1. Ba2Sr2MnFeWSbO12 (P42, #77): r2SCAN volume per atom 13.3 Å^3/atom
2. W3Sn2 (P-3m1, #164): r2SCAN ΔHf 0.05 eV per atom
3. BaBe2(BO3)F3 (P63): r2SCAN+rVV10 ΔHf -3.41 eV per atom
4. CuTi2N3 (R-3m, #166), no spin: r2SCAN ΔHf -1.25 eV per atom
5. YCoMnO5 (P21/c, #14): r2SCAN+U computed Eg (direct) 2.01 eV
6. Nb3C2Sb (P63/mmc, #194): r2SCAN ΔHf -0.49 eV per atom
7. Ca2Sc2O5 (C2/m, #12): r2SCAN ΔHf -3.54 eV per atom
8. CdSn2 (R-3m, #166): r2SCAN+rVV10 ΔHf 0.24 eV per atom
9. RhO(CO2)2 (P63/mmc, #194): r2SCAN+rVV10 ΔHf -0.87 eV per atom
10. Y5Ge (Pnma): r2SCAN maximum local moment m_max 0.37 Bohr magnetons, saturation magnetisation μ_0M_s 0.17 T, modulus of the electron spin polarization P(EF) 4 %
11. ZrTiGe2N5 (R3m, #160): r2SCAN volume per atom 11.6 Å^3/atom
12. Cs4Cu5Al3F24 (C2/m, #12): r2SCAN+U ΔHf -2.85 eV per atom
13. Mn3TiTc2O9 (Cc), (100) surface: r2SCAN+U surface energy γ 1.56 J m⁻²
14. alpha-FeF3: HSE06 computed Eg (direct) 5.54 eV, crystallographic density Dx 3.36 g/cm^3; vs expt.: density 3.52 g/cm³ (293 K)
15. Ag3RuCl6 (P63/m): r2SCAN+rVV10 crystallographic density Dx 4.94 g/cm^3, cohesion energy 3.12 eV per atom
16. YPtCrO5 (Pna21, #33): r2SCAN+U magnetic moment 0.00 Bohr magnetons per atom
17. Co4Ga (R-3m, #166): PBEsol+DMFT at 600 K with a fixed double counting, paramagnetic gap in the paramagnetic DMFT spectral function 0.0 eV, ratio of the DMFT effective mass to the band mass 4.29, γ per formula unit (DMFT) 123.9 mJ/(mol K²), largest single-axis instantaneous local moment from dynamical mean-field theory 1.89 Bohr magnetons, maximum persistent local moment μ_loc (one Cartesian component, paramagnetic DMFT) 1.65 Bohr magnetons
18. miguelromeroite (Mn5(HAsO4)2(AsO4)2·4H2O): r2SCAN+U magnetic moment 0.13 Bohr magnetons per atom
19. SiCO4 (P-3m1, #164): r2SCAN+rVV10 magnetic moment 0.00 Bohr magnetons per atom
20. Cu2Ni3S4 (P21/c, #14), no spin: r2SCAN+rVV10 volume per atom 14.4 Å^3/atom
21. ScOsO4 (I41md, #109): HSE06 volume per atom 11.3 Å^3/atom
22. Rb7Li5Cd3Mn2Fe2Se14 (C2): r2SCAN+rVV10 ΔHf -1.16 eV per atom
23. Ta2Zn4N (P-6): PBEsol ΔHf -0.38 eV per atom
24. Be2BCN (Pmmn, #59): r2SCAN crystallographic density Dx 2.51 g/cm^3, energy above the convex hull of competing phases 250 meV atom⁻¹, cohesion energy 5.71 eV per atom